Calculated properties

Formula	System	Method	Remark	Result
amorphous InGaZnO4	Zn atom (neighbours O at 1.93, 1.98, 2.07 and 2.14 Å; nearest metal Ga at 3.06 Å; 2.06 Å from the defect) at an O vacancy (charge +2; the missing O was bonded to 1 Ga and 3 Zn; nearest metals Zn at 2.1 Å, Zn at 2.1 Å, Ga at 2.1 Å, Zn at 2.3 Å and Ga at 3.1 Å)	LAK on r2SCAN geometries	such values missed their lab check; a learned potential made the glass	QCC C_Q for Zn-67 -14.9 MHz; electric field gradient asymmetry parameter 0.85
the gas-phase ligand exchange TiI4 + AlH(CH3)2 → TiHI3 + Al(CH3)2I	-	PBE0-D3(BJ)//ωB97X-D3(BJ)	not checked against measurements	enthalpy change from reactants to products at 298 K 12.9 kJ mol⁻¹
amorphous In₂O₃	In atom (bonded to 6 O; 3.88 Å from the defect) at an O vacancy (charge 0; the missing O was bonded to 3 In; nearest metals In at 1.5 Å, In at 1.8 Å, In at 3.0 Å, In at 3.6 Å and In at 3.7 Å)	DFT-r2SCAN	not checked against measurements; a learned potential made the glass; with the core hole its sign may differ	initial-state ΔBE(In 1s) vs. the In mean in the defect-free film -0.43 eV; ΔEB(In 1s, initial state) with respect to the same site in the defect-free cell 0.02 eV
isolated neutral Rb–Ru atom pair	vs. Ecm, classical scattering on the repulsive part of V(r), lowest state found	scalar-relativistic PBE0	not checked against measurements	diffusion cross section at 100 eV 4.66 Å²; diffusion cross section at 300 eV 3.02 Å²; diffusion cross section at 1000 eV 1.68 Å²; diffusion cross section at 3000 eV 0.872 Å²